DFT results

Within r2SCAN meta-GGA, Mg2Fe2Ge2N [C2/m, #12] is found to have a bulk modulus of 100 GPa.